Calculated properties

Formula & Case & Theory & Remark & Result \\
\hline
a-SiO$_{2}$ surface, F surface density 4.1 nm⁻² & ligand transfer F* + SiHCl(CH3)2 → H* + SiFCl(CH3)2, which hands H to a top Si atom (originally bonded to 3 O and 1 F), cell area 1.45 nm² & ωB97M-V//r2SCAN+rVV10 & r2SCAN+rVV10 missed its lab check on barriers; one patch of a glass that a learned potential made; the surface is metastable, as it has a lower form & activation energy from the adsorbed state 1.93 eV; transition state energy with respect to the separated reactants 1.40 eV; reverse barrier height referenced to the adsorbed products 1.89 eV; maximum energy climb along the path through desorption, from any state to a later one 1.93 eV \\
H-covered Ge(111) with one adatom bound to each topmost Ge & etch step (*Ge)SiI3 + HCl(g) → *GeH + SiI3Cl(g) (HCl breaking the last Si-Ge back bond), in-plane cell area of 1.25 nm² & HSE06-D3(BJ)//r2SCAN+rVV10 & r2SCAN+rVV10 missed its lab check on barriers & activation energy from the adsorbed state 2.24 eV; TS energy relative to isolated reactants 1.96 eV; reverse activation barrier with respect to the adsorbed final state 2.28 eV; overall activation barrier including desorption (largest uphill energy difference from any state to a later one) 2.24 eV \\
β-Si$_{3}$N$_{4}$(0001) functionalized with 6.0 NH$_{2}$ and 6.0 NH per square nanometer & reaction N-ZrCl2(NH2)* + NH3 → N-ZrCl(NH2)2* + HCl (co-reactant's ligand exchange; following N-H* + ZrCl4 → N-ZrCl3* + HCl and then N-ZrCl3* + NH3 → N-ZrCl2(NH2)* + HCl; the grafted Zr is bonded to one N and three NH2 of the surface), simulation cell of area 1.50 nm² & rev-vdW-DF2//r2SCAN+rVV10 & r2SCAN+rVV10 missed its lab check on barriers & activation energy from the adsorbed state 0.97 eV; TS energy relative to isolated reactants 0.51 eV; reverse activation barrier E$_{a}$,r with respect to the adsorbed products 0.90 eV; largest energy rise from any state to any later state along the reaction coordinate, including product desorption 1.76 eV \\
H/Si(100)-(2×1) with H-Si-Si-H dimers & etch step (*Si)SiI3 → *SiI + SiI2(g) (SiI2 leaving; once the site has reacted with 2 HI), in-plane cell area of 1.18 nm² & HSE06-D3(BJ)//r2SCAN+rVV10 & r2SCAN+rVV10 missed its lab check on barriers & reaction barrier height 1.22 eV; overall activation barrier including desorption (largest uphill energy difference from any state to a later one) 1.88 eV \\
otherwise clean 2×1-reconstructed Si(001) with one Ge atom at the closest like top site that shares no bond with the site & reaction SiH2Cl* → SiHCl* + H* (decomposition of an adsorbed fragment; the group's H moves to a surface Si atom that is three or more bonds from its site, and its Si atom bonds to a surface Ge atom that is two bonds from its site) at the two atoms of one dimer (Si-SiH2Cl and Si-Cl), surface supercell of 2.36 nm² & HSE06-D3(BJ)//r2SCAN+rVV10 & r2SCAN+rVV10 missed its lab check on barriers; a bare dimer is flat rather than buckled in some state; a spin crossing wasn't calculated; a structure isn't fully relaxed; the reference surface relaxed to a lower form & forward activation energy 1.13 eV \\